Calculated properties

an AlCuSTe(101) slab (space group No. 24) (top layer Cu, then S, from the bulk band edges) was studied in r2SCAN, where its electron affinity equals 4.0 eV.
Within HSE06, an AlScSe5Sr2(010) slab (space group No. 36) (top layer half a plane of Se, then Se, from the bulk band edges) is found to have an electron affinity of 4.2 eV.
The (010) surface of Tl4S3 (space group P21/c) (ending in half a plane of Tl over S, from the bulk band edges) was studied in HSE06, where its electron affinity equals 3.4 eV.
Within HSE06, an O9Pb3Ti2Zr(010) slab (space group No. 25) (top layer PbO, then TiO2, PbO and TiO2, from the bulk band edges) is found to have an electron affinity of 1.8 eV.
Within HSE06, the (010) surface of CaV2O6·4H2O (space group P-1) (ending in H over O (out of OH), H (out of OH), H and O, from the bulk band edges) is found to have an electron affinity of 2.9 eV.
Within r²SCAN+rVV10, the (10-10) surface of LiBaSb (space group P63/mmc) (ending in half a plane of Ba over LiSb, from the bulk band edges) is found to have an electron affinity of 1.9 eV.
The (010) surface of Rb2LiLa(BO3)2 (space group P21/c) (ending in 2 O over B, from the bulk band edges) was studied in r2SCAN, where its electron affinity equals 0.8 eV.
Within HSE06, the (10-14) surface of SrZn(CO3)2 (space group R-3) (ending in O over O and C, from the bulk band edges) is found to have an electron affinity of 1.3 eV.
Within HSE06, a Ge2O5Sr(110) slab (space group No. 2) (top layer 2 O, then O, from the bulk band edges) is found to have an electron affinity of 3.4 eV.
Within HSE06, an ordered In0.75Al0.25Sb(110) slab (space group No. 121) (top layer Sb, then 2 In, from the bulk band edges) is found to have an electron affinity of 4.1 eV.
a Mg2OSe(010) slab (space group No. 59) (top layer Mg2OSe, then Mg2OSe, from the bulk band edges) was studied in r2SCAN, where its electron affinity equals 1.4 eV.
The (0001) surface of 4H-SnS2 (space group P63mc) (ending in S over Sn, from the bulk band edges) was studied in r²SCAN+rVV10, where its electron affinity equals 5.4 eV. Experimentally, SnS2 (P-3m1) has an electron affinity of 4.24 eV.